First-principles data

1. trigonal Sc₂Ti₆O (P-3m1, No. 164): r2SCAN formation enthalpy -0.6 eV per atom
2. cubic PdSbTe (P2₁3, No. 198): r2SCAN logarithmic moment ω_log of the Eliashberg spectral function at the r2SCAN level 11.6 meV, electron–phonon coupling constant times mean square phonon energy in r2SCAN 63 meV²